Simulation summary

[r2SCAN+rVV10] vacancy-compensated Pr-doped Pca2₁ HfO₂, Pr on 12.5% of cation sites and vacancies on 3.12% of O sites, stress-free, one quasi-random Hf28Pr4O62 cell (remark: the polar phase is strongly distorted): ρ = 9.911 g cm⁻³, effective polar phonon frequency = 274 cm-1
[rev-vdW-DF2] solid Ga(C8H19N2)Cl2 (C8H19N2 has SMILES CN(C)CC[N-]C(C)(C)C), molecular crystal, space group P21, 2 formula units per primitive cell, hypothetical packing copied from the Al analogue: mass density = 1.515 g cm⁻³, lattice constant along the unique axis = 9.153 Å
[DFT (PBEsol)] Ti (titanium) (P6₃/mmc, no. 194), randomly distributed N interstitials, 12.0 per 100 lattice sites: mass density = 4.78 g cm⁻³, relative volume difference from the pristine crystal with the same number of sites (uncertain by 0.5 percentage points or more) = 3.0 %
[rev-vdW-DF2] solid C22H49N3Si3 (SMILES C[Si](C)(C)N(C(=NC1CCCCC1)N([Si](C)(C)C)[Si](C)(C)C)C1CCCCC1), molecular crystal, space group P-1, 2 formula units per primitive cell: mass density = 1.097 g cm⁻³, wavenumber of the lowest-lying optical phonon at the Brillouin zone center = 23 cm-1
[r2SCAN+rVV10] polar orthorhombic (Pca21) HfO2 with Al on 6.25% of the cation sites and compensating vacancies on 1.56% of the O sites, stress-free, one quasi-random Hf30Al2O63 cell: ρ = 10.138 g cm⁻³, effective polar phonon frequency = 290 cm-1
[rev-vdW-DF2] solid C3H6F5NOSi (SMILES C[N+]1(C)O[Si-]1(F)(F)C(F)(F)F), molecular crystal, space group Pnma, 4 formula units per primitive cell: mass density = 1.675 g cm⁻³, minimum cell length = 8.730 Å, middle lattice constant = 8.808 Å, largest lattice constant = 10.064 Å, wavenumber of the lowest-lying optical phonon at the Brillouin zone center = 14 cm-1
[DFT (PBEsol)] ZrN (zirconium mononitride) (Fm3̄m, no. 225), random substitution of zirconium by silicon, 2.9 per 100 lattice sites, or 6% of the Zr sites: mass density = 7.24 g cm⁻³, relative volume difference from the pristine crystal with the same number of sites (uncertain by 0.5 percentage points or more) = -1.3 %
[DFT (PBEsol)] IrAl (Pm-3m), randomly placed Ir atoms on Al sites, 2.8 per 100 lattice sites, or 6% of the Al sites (remark: a cell changed shape, which a film might not allow): mass density = 14.0 g cm⁻³, relative volume difference from the pristine crystal with the same number of sites (uncertain by 0.5 percentage points or more) = 1.0 %
[r2SCAN+rVV10] monoclinic (P21/c) Hf₀.₅Zr₀.₅O₂ with V on 6.25% of cation sites and N on 3.12% of anion sites, stress-free, one quasi-random Hf15Zr15V2O62N2 cell: ρ = 7.787 g cm⁻³, effective polar phonon frequency = 345 cm-1
[r2SCAN+rVV10] monoclinic (P21/c) ZrO2 with Gd on 6.25% of the cation sites and Ta on 6.25% of the cation sites, stress-free, one quasi-random Zr28Gd2Ta2O64 cell: ρ = 6.271 g cm⁻³, effective polar phonon frequency = 340 cm-1
[r2SCAN+rVV10] Y,Si-codoped polar orthorhombic (Pca2_1) ZrO₂ with Y on 6.25% and Si on 3.12% of the cation sites and compensating vacancies on 1.56% of the O sites, stress-free, one quasi-random Zr29Y2SiO63 cell: ρ = 5.867 g cm⁻³, effective polar phonon frequency = 288 cm-1
[rev-vdW-DF2] solid phase of Zr(C₁₂H₂₂N₂Si₂)₂, molecular crystal, space group C2/c, 2 formula units per primitive cell: mass density = 1.266 g cm⁻³, lattice constant along the unique axis = 14.067 Å
[r2SCAN+rVV10] Mg/Zr co-substituted wurtzite AlN with cation-site fractions of 4.17% Mg and 4.17% Zr, stress-free, one quasi-random Al44Mg2Zr2N48 cell: ρ = 3.399 g cm⁻³, effective frequency of polar phonons polarised perpendicular to c = 659 cm-1, effective polar phonon frequency along the c axis = 587 cm-1
[r2SCAN+rVV10] HfO₂, tetragonal, S.G. P42/nmc, 9.38% of cation sites occupied by Si, stress-free, one quasi-random Hf29Si3O64 cell (remark: the tetragonal cell is distorted, and is tetragonal only on average): ρ = 9.949 g cm⁻³, effective polar phonon frequency = 246 cm-1
[r2SCAN+rVV10] polar orthorhombic (Pca21) Hf0.5Zr0.5O2 with Si on 6.25% of the cation sites, (001) film at -3% biaxial strain, one quasi-random Hf15Zr15Si2O64 cell: ρ = 8.266 g cm⁻³, effective polar phonon frequency = 328 cm-1
[r2SCAN+rVV10] Mg/Ti co-substituted wurtzite Al₀.₆₇Sc₀.₃₃N with cation-site fractions of 4.17% Mg and 4.17% Ti, stress-free, one quasi-random Al28Sc16Ti2Mg2N48 cell: ρ = 3.401 g cm⁻³, effective frequency of polar phonons polarised perpendicular to c = 606 cm-1, effective polar phonon frequency along the c axis = 478 cm-1
[DFT (PBEsol)] Al₃Sc (scandium trialuminide) (Pm3̄m, no. 221), random substitution of aluminum by scandium, 5.8 per 100 lattice sites, or 8% of the Al sites: mass density = 3.08 g cm⁻³, relative volume difference from the pristine crystal with the same number of sites (uncertain by 0.5 percentage points or more) = 3.4 %
[r2SCAN+rVV10] Zn/Si co-substituted wurtzite AlN with cation-site fractions of 16.7% Zn and 16.7% Si, stress-free, one quasi-random Al32Zn8Si8N48 cell: ρ = 3.803 g cm⁻³, effective frequency of polar phonons polarised perpendicular to c = 639 cm-1, effective polar phonon frequency along the c axis = 603 cm-1
[rev-vdW-DF2] solid Mo(C5H8N2)2(C5H7N2)2(NtBu)2 (C5H8N2 has SMILES Cc1cc(C)[nH]n1, C5H7N2 has SMILES Cc1cc(C)[n-]n1), molecular crystal, space group Pc, 2 formula units per primitive cell: mass density = 1.326 g cm⁻³, lattice constant along the unique axis = 9.636 Å
[r2SCAN+rVV10] ZrO₂, tetragonal, S.G. P42/nmc, 37.5% of cation sites occupied by Ti, stress-free, one quasi-random Zr20Ti12O64 cell (remark: the tetragonal cell is distorted, and is tetragonal only on average): ρ = 5.441 g cm⁻³, effective polar phonon frequency = 248 cm-1
[r2SCAN+rVV10] polar orthorhombic (Pca21) ZrO₂ with Al on 3.12% of the cation sites and F on 1.56% of the anion sites, stress-free, one quasi-random Zr31AlO63F cell: ρ = 5.955 g cm⁻³, effective polar phonon frequency = 305 cm-1
[r2SCAN+rVV10] Mg/Ge co-substituted wurtzite AlN with cation-site fractions of 8.33% Mg and 8.33% Ge, stress-free, one quasi-random Al40Mg4Ge4N48 cell: ρ = 3.493 g cm⁻³, effective frequency of polar phonons polarised perpendicular to c = 654 cm-1, effective polar phonon frequency along the c axis = 603 cm-1
[DFT (PBEsol)] Al₃Ir (P6₃/mmc, no. 194), chemical (antisite) disorder, long-range order parameter 0.75, where 1 is ordered and 0 random (remark: the perfect host distorts too; the lattice partly rebuilt itself on relaxing): mass density = 7.27 g cm⁻³, relative volume difference from the pristine crystal with the same number of sites (uncertain by 0.5 percentage points or more) = 2.3 %
[r2SCAN+rVV10] (Mg, Ta)-codoped t-HfO₂ (P42/nmc) with dopants on 6.25% and 12.5% of cation sites, respectively, stress-free, one quasi-random Hf26Ta4Mg2O64 cell (remark: the tetragonal cell is distorted, and is tetragonal only on average): ρ = 10.193 g cm⁻³, effective polar phonon frequency = 197 cm-1